Crystal  Space group  System  Method  Remark  Result  expt.
NbRuAl2  I-4m2  -  DFT-PBEsol  without LO-TO splitting  highest zone-center phonon 362 cm⁻¹  -
In3P2As  P3m1  neutral As monovacancy, 24-atom cell  DFT-PBEsol  doubtful: the moment doesn't fit the electron count, so bands are partly filled on this k-mesh  net spin moment of the cell 0.553 μB; largest spin moment on one atom 0.056 μB  -
GeSi2  P3m1  neutral Si vacancy (site 3 of 8), 36-atom cell  DFT-PBEsol  -  mean outward shift of the defect site's first shell of neighbours -0.367 Å; largest shift of a host atom 0.400 Å  -
Sn2Ge2C  Cm  In substituting for Sn (site 2 of 4), 25% In  DFT-r2SCAN  -  lattice constant a 13.03 Å; lattice constant b 3.737 Å; lattice constant c 9.991 Å; mean distance from the doped site to its 2 nearest neighbours 2.251 Å; change in volume per atom -1.238 %  -
Au2Cu3  C2/m  -  PET-OMat-S (machine-learned potential)  -  bulk modulus 137 GPa  -
HfMoN2  P-6  -  PET-OMat-S (machine-learned potential)  -  shear modulus (Hill average) 134.5 GPa; Young's modulus (Hill average) 346.7 GPa; elastic constant C11 430.5 GPa; elastic constant C12 221.3 GPa; elastic constant C13 155.7 GPa; elastic constant C33 541.7 GPa  -
normal spinel Mg2SnO4  -  -  r²SCAN+D3(BJ)-ATM  -  bulk modulus 161 GPa  -
MoSeTe  P6_3mc  -  PET-OMat-S+D3(BJ) (machine-learned potential)  -  shear modulus (Hill average) 34.79 GPa; Young's modulus (Hill average) 86.62 GPa; elastic constant C11 162.2 GPa; elastic constant C12 33.90 GPa; elastic constant C13 16.99 GPa; elastic constant C33 81.46 GPa  -
KNaI2  R-3m  -  PBE+D4  doubtful: it includes the strain energy of another functional's geometry  formation energy -1.59 eV per atom  -
zinc blende AlP  -  (110) face, 7.8 Å film  PET-MAD-S 1.6 (machine-learned potential)  -  surface energy 0.98 J/m²  -
alpha-cristobalite SiO2  P41212  (001) surface, 7.1 Å film  DFT-PBE  -  surface energy 1.88 J/m²  SiO2 (phase not stated): mean surface energy 0.287 J/m² (surface free energy in vacuo)
TiMoN2  P-3m1  (10-10) face, 7.4 Å film  DFT-PBE  -  surface energy 2.02 J/m²  -
Au5CuSn6  P-3m1  -  DFT-PBE  without LO-TO splitting  highest zone-center phonon 198 cm⁻¹  -
GeSi9  R3m  -  DFT-r2SCAN  -  lattice constant a 3.862 Å; lattice constant c 47.26 Å  -
BaZrTe6  Amm2  -  PBE+D3(BJ)  -  formation energy -0.70 eV per atom  -
rhombohedral Bi2Se3  R-3m  -  PBE+D4  -  formation energy -0.40 eV per atom  formation enthalpy -145.5 kJ/mol, or -0.3016 eV/atom (298.15 K, selected average of experimental determinations)